{"compound": "bare Pd(111) surface", "system": "recoil ejection of Pd from the surface, kick along the outward normal to the Pd atom, which has 9 Pd-Pd bonds to the surface and is outermost, 0.79 nm² cell at 0 K, one trajectory after a recoil of 5.729 eV", "method": "r2SCAN molecular dynamics", "spin moment inside the atomic spheres of the palladium at 159.88 fs [μB]": 0.18, "spin moment inside the atomic spheres of the palladium at 207.88 fs [μB]": 0.17}